Calculated properties

parallel bilayer of GaSe-type InS on ZrSe2 midway between AbC AbbA and AbC BccB stacking, stacking notation starts at the bottom, capitals mark anions, common in-plane lattice imposed on the layers; rev-vdW-DF2 (remark: not checked against measurements; sensitive to the choice of valence shells); energy relative to AbC AbbA stacking 26.92 meV per unit cell; vertical distance between the nearest atomic planes of adjacent layers 3.117 Å